Formula & Space group & Case & Theory & Remark & Result & experiment \\
\hline
MnCuSn & Pnma & - & BEEF-vdW & - & magnetic moment 1.15 μB/atom & - \\
Mo3Pt5 & Pmm2 & +3.6% uniaxial strain along [100], other dimensions held & DFT-PBEsol & - & calculated band gap 0.00 eV & - \\
Co2Ir2NiAg & Amm2 & - & PBEsol+DMFT & - & largest lasting moment of a d shell in the paramagnet 0.901 μB; largest instantaneous moment of a d shell 1.675 μB; mass enhancement of the quasiparticles 1.853 & - \\
Ta11Mo & Immm & - & DFT-HSE06 & - & calculated band gap 0.00 eV & - \\
Co$_{2}$TiSi$_{6}$ & P$\bar{3}$m1 & (11$\bar{2}$0) plane strained biaxially by -3% & DFT-r2SCAN & - & density of states within about 0.2 eV of the Fermi level 0.333 states/eV per atom; mean in-plane stress, positive in tension -9.592 GPa & - \\
MnGe2SeTe2 & Immm & - & DFT-r2SCAN & not the ground state & volume 24.6 Å³/atom & - \\
ZrAu$_{3}$NaTe$_{4}$ & Ima2 & - & SevenNet-l3i5 (machine-learned potential) & - & highest zone-centre vibration of the computed cell 198.2 cm⁻¹; energy relative to the P-43m order 78.82 meV/atom & - \\
thallium hexachlorostannate (Tl$_{2}$SnCl$_{6}$) & Fm$\bar{3}$m & (001) plane strained biaxially by +0.75% & DFT-PBEsol & - & energy relative to the unstrained cell 0.157 meV/atom; mean in-plane stress, positive in tension 0.183 GPa & - \\
Sc$_{2}$Se$_{2}$Te & Immm & (001) plane strained biaxially by -0.5% & DFT-r2SCAN & - & calculated band gap 0.97 eV & - \\
AgCuPd$_{2}$La$_{2}$Ca$_{2}$ & Cm & pressure: 1 GPa & r²SCAN+SOC & - & calculated band gap 0.00 eV & - \\
SnZnLi$_{2}$S$_{4}$ & P$\bar{4}$2c & - & DFT-PBEsol & - & volume 20.9 Å³/atom & - \\
Au$_{3}$Ta & Pmmn & - & DFT-r2SCAN & - & elastic Debye temperature 237.9 K & - \\
cubic double perovskite TaPb$_{2}$ScO$_{6}$ & - & - & HSE06+BSE & - & refractive index at 589 nm with excitons 2.657 & TaPb2ScO6 (perovskite): refractive index = 2.443 (single crystal, at 700 nm, prism critical angle) \\
Si$_{2}$C$_{3}$ & Imm2 & pressure: 2 GPa & rev-vdW-DF2 & - & density of states within about 0.2 eV of the Fermi level 0.168 states/eV per atom & - \\
Zn$_{2}$NiCoSc$_{2}$ & Pmma & - & DFT-r2SCAN & - & lattice constant a 5.134 Å; lattice constant b 5.010 Å; lattice constant c 6.883 Å; density 6.346 g/cm³; mean distance to the nearest neighbour 2.599 Å & - \\
hexagonal potassium bismuthide & P6$_{3}$/mmc & - & DFT-r2SCAN & without LO-TO splitting & highest zone-center phonon 128 cm-1 & - \\